Within r2SCAN+rVV10, NaAgCl4 (P21/c) is found to have a layer thickness z_max − z_min from atomic coordinates of 3.02 Å, a centre-to-centre layer separation in the crystal of 5.41 Å and a nearest atom-pair distance across the interlayer gap of 3.41 Å. A neutral copper vacancy (Vac_Cu) in Cu3V4S8 (Cm, monoclinic) (Wyck. 4b, frac. coords. 0.24 0.24 0.0, Cu-rich environment) was studied in r2SCAN, where its defect formation enthalpy ΔHf equals 0.24 eV. A random solid solution of MgxZn1−xSiN2 (x = 0.25) (Pna2_1, orthorhombic) was studied in r2SCAN, where its ΔEf equals -1.07 eV/atom. Within r2SCAN, a neutral oxygen vacancy (VO) in CaZn2Si2O7·H2O (Aea2, orthorhombic) (4a position, fractional coordinates 0, 0, 0.27, oxygen-rich environment) is found to have a defect formation enthalpy ΔHf of 3.42 eV. CuMnSbO6(100) (P4_2nm, tetragonal) (terminated by 3 O over CuMnSb, pattern: 2 of 2 that end so, from the bulk band edges) was studied in HSE06, where its EA equals 7.01 eV. The silicon self-interstitial (Si_i) in akimotoite (MgSiO3) (R-3, rhombohedral) (at the allowed chemical potentials that minimize its formation energy) was studied in r2SCAN with HSE06 band edges, where its midgap formation energy equals 5.32 eV. Sc3MgIn4(114) (I4/mmm, tetragonal) (terminated by Sc3MgIn4 over Sc3MgIn4) was studied in r2SCAN, where its scalar surface stress ½ Tr f (positive if tensile) equals 1.2 N/m. Within HSE06, a fluorine vacancy (VF) in AcSF (P4/nmm, tetragonal) is found to have a (+1/0) level relative to the valence band maximum of 2.70 eV and a (+1/0) level's depth below the conduction band minimum of 0.21 eV. Within HSE06, the niobium–vacancy complex (NbTi–VO) in rutile TiO2 (P4_2/mnm, tetragonal) (remark: sensitive to the host's soft mode; Nb_Ti–v_O(+3) may not be converged) is found to have a binding energy Eb (Nb_Ti (q = +1) + V_O (q = +2) → (Nb_Ti–V_O) (q = +3), energy released on pairing) of -0.22 eV. Within r2SCAN+rVV10, the (001) surface of BaSrMnSe3 (Pnma) (ending in Sr over Se, from the bulk band edges) is found to have an EA of 2.61 eV. Within DD-RSH-CAM, manganese substituting for zinc (MnZn) in RbZn4(BO3)3 (P2/c, monoclinic) (4g site at (0.21, 0.33, 0.56)) is found to have a (+3/+1) level relative to the valence band maximum of 1.06 eV, a (+3/+1) level's depth below the conduction band minimum of 6.24 eV, a (+1/0) level relative to the valence band maximum of 2.28 eV and a (+1/0) level's depth below the conduction band minimum of 5.02 eV. N on Se's site in Rb2Pd3Se4 (Fddd) (in the growth that favours it most) was studied in r2SCAN+rVV10 with HSE06 band edges, where its midgap formation energy equals 3.19 eV. YIrSi(100) (Pnma, orthorhombic) (terminated by a half-occupied layer of Y over Ir) was studied in r2SCAN, where its scalar surface stress ½ Tr f (positive if tensile) equals 2.1 N/m. CoNb4S8(0001) (P6_3/mmc, hexagonal) (terminated by Co over 4 S) was studied in r2SCAN, where its work function equals 4.00 eV. Within r2SCAN with HSE06 band edges, chlorine substituting for fluorine (ClF) in cubic BaF2 (at the allowed chemical potentials that minimize its formation energy) (remark: further charges may be stable) is found to have a formation energy at the VBM for charge state +1 of -0.35 eV, a formation energy at the VBM for charge state 0 of 1.33 eV and a formation energy at the VBM for charge state -1 of 9.90 eV. Within r2SCAN with HSE06 band edges, selenium substituting for arsenic (SeAs) in CaCuAs (P6_3/mmc, hexagonal) (at the allowed chemical potentials that minimize its formation energy) is found to have a formation energy at the VBM for charge state +1 of 1.66 eV and a formation energy at the VBM for charge state 0 of 2.16 eV.